DFT results

Within PET-OMAD-S (machine-learned potential), monoclinic CaHfTa$_{2}$O$_{8}$ (P2, monoclinic) (-0.8% uniaxial strain along [001]) is found to have a strain energy of 0.456 meV per atom and a uniaxial stress (tension positive) of -1.514 GPa.